compound  space group  system  measured  theory  result
CuInAl4S8  No. 160  biaxially strained by -0.5% in the (11-20) plane  -  GGA-PBE  ε⊥ (normal to the (11-20) plane) 0.363 %
Ca2LaNbO6  No. 25  -  -  GGA-PBEsol  cell volume per atom 16.9 A^3/atom
AlCu  No. 187  -  -  GGA-PBEsol  D(E) averaged from about 0.2 eV below to about 0.2 eV above EF 0.247 states/eV per atom; average band velocity magnitude at EF 8.366 10⁵ m/s
WMoS4  -  isolated sheet, under an in-plane biaxial strain of -0.5%  -  GGA-PBEsol  IP 5.86 eV
RuCo2TiSi4  R-3m  -  -  SevenNet-0 (machine-learned potential)  lowest zone-center optical phonon frequency (negative if imaginary) 123.7 cm^-1
InAlPAs  Pmm2  +2% uniaxial strain along [100], other dimensions held  -  GGA-PBEsol  harmonic average of the effective mass of holes over crystal directions 0.168 m0; energy relative to the unstrained structure 3.589 meV atom⁻¹; uniaxial stress σ (positive in tension) 2.388 GPa
CuAu-I-type Ga2AsSb  -  -  -  GGA-PBEsol  formation energy from the elements -0.19 eV/atom
Cs2PbSnCl6  P4/mmm  -  -  SCAN  calculated smallest valence-to-conduction band gap at the same k-point 1.692 eV
NiFe  P4/nmm  -1% biaxial strain in the (110) plane  -  PET-OMat-S (machine-learned potential)  energy relative to the unstrained structure 0.760 meV atom⁻¹; mean in-plane stress σ∥ (positive = tensile) -1.143 GPa
Sr3Ni2O5  No. 71  biaxially strained by -1.2% in the (100) plane  -  PBE+U  calculated Eg 0.00 eV
CoBr2  P-3m1  spins ferromagnetic  CoBr2 (CdI2 type, P-3m1): a = 3.728 Å; CoBr2 (hexagonal, P-3m1): density = 4.91 g/cm³ (298 K)  rev-vdW-DF2  a-axis length 3.686 Å; cell length c 6.051 Å; density ρ 5.103 g/cm³; average nearest-neighbor distance ⟨dNN⟩ 2.567 Å
La2GaAlO6  No. 148  fixed In2GaAlO6 cell  -  GGA-PBEsol  electron effective mass m* 0.77 m0